Computed values

When Al23 B48 Lu1 in P-62m is calculated with r²SCAN, the atomic volume is 8.6 Å³/atom.
We ran r²SCAN+rVV10 on InGa2S4 in P1 and found that its density is 3.86 g/cm3, its ΔE vs. competing phases is 36 meV per atom and its cohesive energy per atom is 3.76 eV per atom.
We ran r²SCAN on Mn1 Sb1 Ta1 in F-43m and found that its bulk modulus is 142 GPa.
When Ga5 O6 in C2/m (no spin) is calculated with r²SCAN, the atomic volume is 12.3 Å³/atom.
We ran r²SCAN on Li7Ti12CuB32Cl in R3m and found that its atomic volume is 9.9 Å³/atom.
We ran r²SCAN on HfNb2C3 in Immm and found that its shear elastic modulus is 211 GPa and its Young modulus is 510 GPa.
When Cr2 Mg6 O24 Rh1 V9 in P-1 is calculated with r²SCAN+U, the atomic volume is 10.7 Å³/atom.
We ran r²SCAN on Lu1 Mo1 S24 Sc22 Se24 in P1 and found that its E_form is -1.65 eV per atom.
We ran r²SCAN on Ge1 Nb6 O16 in Cc and found that its dominant facet family's share of the equilibrium crystal shape (ECS) area is 47 %.
We ran r²SCAN on Fe9 Zn1 in Cmmm and found that its E_form is 0.00 eV per atom.
We ran r²SCAN on Ba1 Ge1 O1 Ru1 Zr1(001) in P4/nmm and found that its surface energy per unit area is 0.08 J m-2.
We ran r²SCAN on La2MgHfO6 in P21/c and found that its computed bandgap energy is 4.99 eV.
We ran r²SCAN on Ga1 Ge3 Sb3 Te1 Ti4 in Pm and found that its net magnetization is 0.00 μB/atom.
When a neutral O-site vacancy in Ag1 Al15 O24 in R3 is calculated with r²SCAN, the change in net magnetic moment per vacancy is -2 μB.
We ran r²SCAN on Al2 O6 Sr1 Th1 in Cmcm and found that its E_form is -3.55 eV per atom.
When Ca3Sn2As2Se2 in P-3m1 is calculated with r²SCAN+rVV10, the net magnetization is 0.00 μB/atom.